First-principles data

When the nitrogen self-interstitial ($\mathrm{N_{i}}$) in β-silicon nitride [P6$_{3}$/m, hexagonal] (charge +2, spin 1/2, about Cs symmetry, nucleus: N with 3 Si at 1.67 to 1.74 Å, 2.57 Å from the atom with the most spin) is calculated with r2SCAN on HSE06 geometries (remark: in a test radical the isotropic part was over 25% off the all-electron value), the isotropic ¹⁴N hyperfine coupling a is 12.3 MHz and the axial ¹⁴N hyperfine coupling b (A∥ = a + 2b) is 4.65 MHz.